Calculations on ordered Sn₀.₂₅Si₀.₇₅ (P-4m2, no. 115) (-1.5% [100] uniaxial strain) with SCAN yield a strain energy of 2.394 meV per atom and a uniaxial normal stress (compression negative) of -2.180 GPa. With rVV10, we obtain for ZrSn₃Se₈ (P2/m, no. 10) an electronic DOS in a window of about ±0.4 eV centered on the Fermi energy of 0.339 states/eV per atom, a Voigt–Reuss–Hill shear modulus of 15.75 GPa, a Young's modulus (Voigt–Reuss–Hill average) of 41.16 GPa and a VRH Poisson's ratio of 0.307. Calculations on SnHgSe2 (Pmmn) with optPBE-vdW yield an electronic DOS in a window of about ±0.2 eV centered on the Fermi energy of 0.064 states/eV per atom. Calculations on CeCuGe (P6₃/mmc, no. 194) (-0.8% (0001) biaxial strain) with DFT-PBEsol yield a lowest optical-branch frequency at the BZ center (negative for an imaginary mode) of 58.83 cm^-1.